At the DFT-r2SCAN level, HfOSe (space group P213) shows a bulk modulus divided by modulus of rigidity of 2.30, a longitudinal sound velocity of 4.89 km s⁻¹, a transverse sound velocity of 2.57 km s⁻¹, an average sound speed v_avg of 2.87 km s⁻¹, a Debye characteristic temperature of 337 K and an amorphous limit of the lattice thermal conductivity of 0.87 W/m-K.

At the r²SCAN+U+rVV10 level, As2O9V3 (space group P4bm) shows a bulk modulus divided by modulus of rigidity of 1.56, a longitudinal sound velocity of 4.96 km s⁻¹, a transverse sound velocity of 2.92 km s⁻¹, an average sound speed v_avg of 3.24 km s⁻¹, a Debye characteristic temperature of 418 K and an amorphous limit of the lattice thermal conductivity of 1.1 W/m-K.

According to DFT-r2SCAN, Cu2Ge4Sc3 (space group C2/m) (remark: metallic, and in good metals electrons carry most of the heat) has a bulk modulus divided by modulus of rigidity of 1.85, a longitudinal sound velocity of 5.47 km s⁻¹, a transverse sound velocity of 3.07 km s⁻¹, an average sound speed v_avg of 3.41 km s⁻¹, a Debye characteristic temperature of 395 K and an amorphous limit of the lattice thermal conductivity of 0.98 W/m-K.

At the DFT-r2SCAN level, Ti2CoNiIr2Ga2 (space group P-4m2) (remark: metallic, and in good metals electrons carry most of the heat) shows a bulk modulus divided by modulus of rigidity of 3.28, a longitudinal sound velocity of 5.13 km s⁻¹, a transverse sound velocity of 2.39 km s⁻¹, an average sound speed v_avg of 2.69 km s⁻¹, a Debye characteristic temperature of 336 K and an amorphous limit of the lattice thermal conductivity of 0.97 W/m-K.

At the DFT-r2SCAN level, La2ScZn (space group Imm2) (remark: metallic, and in good metals electrons carry most of the heat) shows a bulk modulus divided by modulus of rigidity of 1.60, a longitudinal sound velocity of 3.56 km s⁻¹, a transverse sound velocity of 2.08 km s⁻¹, an average sound speed v_avg of 2.31 km s⁻¹, a Debye characteristic temperature of 225 K and an amorphous limit of the lattice thermal conductivity of 0.46 W/m-K.

According to DFT-r2SCAN, CaAl2Sb2O7 (space group R32) has a bulk modulus divided by modulus of rigidity of 2.33, a longitudinal sound velocity of 5.12 km s⁻¹, a transverse sound velocity of 2.68 km s⁻¹, an average sound speed v_avg of 3.00 km s⁻¹, a Debye characteristic temperature of 360 K and an amorphous limit of the lattice thermal conductivity of 0.95 W/m-K.

According to DFT-r2SCAN, NbPdPtAl (space group P4mm) (remark: metallic, and in good metals electrons carry most of the heat) has a bulk modulus divided by modulus of rigidity of 2.51, a longitudinal sound velocity of 5.24 km s⁻¹, a transverse sound velocity of 2.67 km s⁻¹, an average sound speed v_avg of 3.00 km s⁻¹, a Debye characteristic temperature of 361 K and an amorphous limit of the lattice thermal conductivity of 0.96 W/m-K.

At the DFT-r2SCAN level, CuIrPtZr (space group Pmmm) (remark: metallic, and in good metals electrons carry most of the heat) shows a bulk modulus divided by modulus of rigidity of 2.39, a longitudinal sound velocity of 4.83 km s⁻¹, a transverse sound velocity of 2.50 km s⁻¹, an average sound speed v_avg of 2.80 km s⁻¹, a Debye characteristic temperature of 336 K and an amorphous limit of the lattice thermal conductivity of 0.89 W/m-K.

According to r²SCAN+U, CrV(PO4)2 (space group P1) has a bulk modulus divided by modulus of rigidity of 2.54, a longitudinal sound velocity of 8.45 km s⁻¹, a transverse sound velocity of 4.29 km s⁻¹, an average sound speed v_avg of 4.81 km s⁻¹, a Debye characteristic temperature of 631 K and an amorphous limit of the lattice thermal conductivity of 1.8 W/m-K.

At the DFT-r2SCAN level, Ti3VN4 (space group Cmmm) (remark: metallic, and in good metals electrons carry most of the heat) shows a bulk modulus divided by modulus of rigidity of 1.41, a longitudinal sound velocity of 9.97 km s⁻¹, a transverse sound velocity of 6.02 km s⁻¹, an average sound speed v_avg of 6.66 km s⁻¹, a Debye characteristic temperature of 940 K and an amorphous limit of the lattice thermal conductivity of 2.8 W/m-K.

According to DFT-r2SCAN, AgV2S4 (space group C2/m) (remark: metallic, and in good metals electrons carry most of the heat) has a bulk modulus divided by modulus of rigidity of 3.42, a longitudinal sound velocity of 4.54 km s⁻¹, a transverse sound velocity of 2.08 km s⁻¹, an average sound speed v_avg of 2.35 km s⁻¹, a Debye characteristic temperature of 266 K and an amorphous limit of the lattice thermal conductivity of 0.70 W/m-K.

According to r²SCAN+U, CoFeO12P4 (space group C2/c) has a bulk modulus divided by modulus of rigidity of 2.11, a longitudinal sound velocity of 5.73 km s⁻¹, a transverse sound velocity of 3.09 km s⁻¹, an average sound speed v_avg of 3.45 km s⁻¹, a Debye characteristic temperature of 448 K and an amorphous limit of the lattice thermal conductivity of 1.3 W/m-K.

At the DFT-r2SCAN level, silver phosphate (Ag3PO4) (space group C2/c) shows a bulk modulus divided by modulus of rigidity of 6.49, a longitudinal sound velocity of 4.02 km s⁻¹, a transverse sound velocity of 1.44 km s⁻¹, an average sound speed v_avg of 1.63 km s⁻¹, a Debye characteristic temperature of 202 K and an amorphous limit of the lattice thermal conductivity of 0.66 W/m-K.

According to r²SCAN+rVV10, Tl3Y2SbS6 (space group C2/m) has a bulk modulus divided by modulus of rigidity of 1.84, a longitudinal sound velocity of 3.88 km s⁻¹, a transverse sound velocity of 2.18 km s⁻¹, an average sound speed v_avg of 2.43 km s⁻¹, a Debye characteristic temperature of 245 K and an amorphous limit of the lattice thermal conductivity of 0.53 W/m-K.

At the DFT-r2SCAN level, Mn6Sn6Tm (space group P6/mmm) (remark: metallic, and in good metals electrons carry most of the heat) shows a bulk modulus divided by modulus of rigidity of 1.31, a longitudinal sound velocity of 4.04 km s⁻¹, a transverse sound velocity of 2.48 km s⁻¹, an average sound speed v_avg of 2.74 km s⁻¹, a Debye characteristic temperature of 305 K and an amorphous limit of the lattice thermal conductivity of 0.70 W/m-K.

According to r²SCAN+U, MnO6Y3 (space group Cmc21) has a bulk modulus divided by modulus of rigidity of 2.17, a longitudinal sound velocity of 6.73 km s⁻¹, a transverse sound velocity of 3.59 km s⁻¹, an average sound speed v_avg of 4.01 km s⁻¹, a Debye characteristic temperature of 508 K and an amorphous limit of the lattice thermal conductivity of 1.4 W/m-K.